First-principles data

## intermetallic OsIr3Be4 [Cmmm]
GGA-PBE results
magnetic moment per atom: 0.00 μB per atom

## hafnium iron cobalt silicide (Hf2FeCo3Si4) [P-4m2]
r²SCAN results
mean atomic volume: 13.2 Å³ per atom